crystal  case  theory  remark  result
an adlayer of Al(CH3) on Al/Ru-terminated RuAl(110)  1.01 nm² cell  r2SCAN+rVV10//rev-vdW-DF2  not checked against measurements; a forced packing, past saturation; the slab's lower magnetic state isn't used  mean formation energy per adsorbate (10.9 per nm², against Al(s), CH4(g) and H2(g)) -0.66 eV; mean formation energy per adsorbate (11.8 per nm², against Al(s), CH4(g) and H2(g)) -0.33 eV
Cp adsorbates on Ni₂Al₃(101̄1) with Al termination  periodic surface cell of 1.93 square nanometres  optB88-vdW//rev-vdW-DF2  not checked against measurements  mean formation energy per adsorbate (0.5 per nm², against CH4(g) and H2(g)) 4.24 eV; mean formation energy per adsorbate (1.0 per nm², against CH4(g) and H2(g)) 4.32 eV; mean formation energy per adsorbate (1.6 per nm², against CH4(g) and H2(g)) 4.38 eV; mean formation energy per adsorbate (2.1 per nm², against CH4(g) and H2(g)) 4.43 eV; mean formation energy per adsorbate (2.6 per nm², against CH4(g) and H2(g)) 4.56 eV; mean formation energy per adsorbate (3.1 per nm², against CH4(g) and H2(g)) 4.66 eV
an adlayer of C2H5 on Al/Cu-terminated θ-CuAl2(101)  1.41 nm² cell  rev-vdW-DF2  not checked against measurements  mean formation energy per adsorbate (7.1 per nm², against CH4(g) and H2(g)) 1.29 eV